DFT results

Task: estimate the r2SCAN+rVV10 with HSE06 band edges result for Cmc21 Ca3Ti2O7(100) on Pnma CaTiO3(010).
Answer: VBM of the film relative to the substrate -0.142 eV and CBM of the film relative to the substrate -0.0359 eV

Q: What does r2SCAN+rVV10 with HSE06 band edges give for I-42d AgGaS2(101) on Fm-3m Na2Te(111)?
A: The VBM of the film relative to the substrate is -0.293 eV and the CBM of the film relative to the substrate is -0.741 eV.

Q: What does r2SCAN+rVV10 with HSE06 band edges give for tetragonal BaCu2O2 (001)/cubic Ge (100)?
A: The VBM of the film relative to the substrate is -1.70 eV and the CBM of the film relative to the substrate is 0.218 eV.

Q: What does r2SCAN+rVV10 with HSE06 band edges give for P-6m2 InSe(0001) on Fm-3m CeO2(111)?
A: The VBM of the film relative to the substrate is 1.26 eV and the CBM of the film relative to the substrate is -1.12 eV.

Q: What does r2SCAN+rVV10 with HSE06 band edges give for Fm-3m NaBr(100) on F-43m AlSb(100), fit 2?
A: The VBM of the film relative to the substrate is -2.63 eV and the CBM of the film relative to the substrate is 1.15 eV.

Q: What does r2SCAN+rVV10 with HSE06 band edges give for R-3m RbHoS2(10-14) on F-43m InP(110) (remark: 4f levels left out)?
A: The VBM of the film relative to the substrate is -0.942 eV and the CBM of the film relative to the substrate is 0.831 eV.

Q: What does r2SCAN+rVV10 with HSE06 band edges give for tetragonal BaWO4 (001)/tetragonal Cu2WS4 (001)?
A: The VBM of the film relative to the substrate is -1.27 eV and the CBM of the film relative to the substrate is 2.64 eV.

Task: estimate the r2SCAN+rVV10 with HSE06 band edges result for cubic LiAlGe (110)/tetragonal CuGaSe2 (101).
Answer: VBM of the film relative to the substrate 1.24 eV and CBM of the film relative to the substrate 0.202 eV

Task: estimate the r2SCAN+rVV10 with HSE06 band edges result for monoclinic LaTaO4 (100)/cubic Ge (110).
Answer: VBM of the film relative to the substrate -4.09 eV and CBM of the film relative to the substrate 0.239 eV

Task: estimate the r2SCAN+rVV10 with HSE06 band edges result for tetragonal BaO2 (110)/trigonal SrMg2N2 (10-11).
Answer: VBM of the film relative to the substrate -1.99 eV and CBM of the film relative to the substrate -1.08 eV

Task: estimate the r2SCAN+rVV10 with HSE06 band edges result for cubic AlAs (110)/cubic CuBr (110).
Answer: VBM of the film relative to the substrate 0.434 eV and CBM of the film relative to the substrate 0.227 eV

Task: estimate the r2SCAN+rVV10 with HSE06 band edges result for C2/c GdNbO4(010) on P42/mnm TiO2(100) (remark: 4f levels left out).
Answer: VBM of the film relative to the substrate -0.500 eV and CBM of the film relative to the substrate 1.31 eV

Q: What does r2SCAN+rVV10 with HSE06 band edges give for monoclinic SrGeO3 (11-1)/orthorhombic GeSe (001), fit 2?
A: The VBM of the film relative to the substrate is -3.39 eV and the CBM of the film relative to the substrate is 0.548 eV.

Task: estimate the r2SCAN+rVV10 with HSE06 band edges result for tetragonal ThOTe (001)/cubic YNiSb (100).
Answer: VBM of the film relative to the substrate -0.558 eV and CBM of the film relative to the substrate -0.417 eV

Q: What does r2SCAN+rVV10 with HSE06 band edges give for rhombohedral RbLuS2 (0001)/hexagonal MoSe2 (0001)?
A: The VBM of the film relative to the substrate is 0.764 eV and the CBM of the film relative to the substrate is 2.60 eV.

Task: estimate the r2SCAN+rVV10 with HSE06 band edges result for tetragonal GeO2 (100)/tetragonal Mg2NF (001).
Answer: VBM of the film relative to the substrate -2.07 eV and CBM of the film relative to the substrate -1.99 eV

Task: estimate the r2SCAN+rVV10 with HSE06 band edges result for Pnnm RuAs2(001) on P42/nmc HfO2(101).
Answer: VBM of the film relative to the substrate 3.81 eV and CBM of the film relative to the substrate -1.49 eV

Task: estimate the r2SCAN+rVV10 with HSE06 band edges result for tetragonal Zn3P2 (100)/cubic K2SiF6 (110).
Answer: VBM of the film relative to the substrate 6.33 eV and CBM of the film relative to the substrate -2.70 eV

Task: estimate the r2SCAN+rVV10 with HSE06 band edges result for trigonal TiS2 (0001)/rhombohedral B6O (0001), fit 2.
Answer: VBM of the film relative to the substrate 2.36 eV and CBM of the film relative to the substrate 0.175 eV

Q: What does r2SCAN+rVV10 with HSE06 band edges give for C2/m Al2O3(100) on P-4m2 InGaAs2(001) [zincblende (100)]?
A: The VBM of the film relative to the substrate is -3.82 eV and the CBM of the film relative to the substrate is 2.25 eV.

Q: What does r2SCAN+rVV10 with HSE06 band edges give for trigonal SrMg2Bi2 (0001)/cubic InP (111)B?
A: The VBM of the film relative to the substrate is 0.582 eV and the CBM of the film relative to the substrate is -0.235 eV.

Q: What does r2SCAN+rVV10 with HSE06 band edges give for cubic Mg2Si (111)/orthorhombic MgB4 (100)?
A: The VBM of the film relative to the substrate is -0.598 eV and the CBM of the film relative to the substrate is -0.734 eV.

Q: What does r2SCAN+rVV10 with HSE06 band edges give for cubic K2PtCl6 (110)/tetragonal CuInSe2 (110)?
A: The VBM of the film relative to the substrate is -2.20 eV and the CBM of the film relative to the substrate is -0.0199 eV.

Task: estimate the r2SCAN+rVV10 with HSE06 band edges result for orthorhombic CaB2O4 (001)/monoclinic As2Se3 (010).
Answer: VBM of the film relative to the substrate -1.71 eV and CBM of the film relative to the substrate 3.54 eV